compound & symmetry & functional & maximum local magnetic moment [μB] & saturation magnetic polarisation J$_{s}$ [T] & energy change from FM to the most stable non-FM ordering [meV per magnetic atom] \\
\hline
KGd4H3Br8 & Pm & r2SCAN & 6.93 & 0.00 & -23 \\